Computed values

## Cs3TlSe3 (C2/m)
r2SCAN+rVV10 shifted to the HSE06 gap results
zero-frequency electronic refractive index: 2.12
ion-clamped dielectric constant: 4.51
refractive index at 589 nm: 2.32
birefringence in the long-wavelength limit: 0.141
birefringence Δn at 589 nm: 0.203
threshold energy for direct absorption of 1 per micrometer: 2.52 eV

## Ag3Cd2RuO6 (C2/m)
HSE06 hybrid DFT results
computed band gap: 1.67 eV

## EuBi(PO4)2 (I-4m2)
r2SCAN meta-GGA results
net spin moment: 0.50 μ_B/atom

## Ag3InGa8Se14 (Cm)
r2SCAN+rVV10 results
average partial charge on silver by Bader partitioning: 0.31 e
average partial charge on indium by Bader partitioning: 0.71 e
average partial charge on gallium by Bader partitioning: 1.07 e
average partial charge on selenium by Bader partitioning: -0.73 e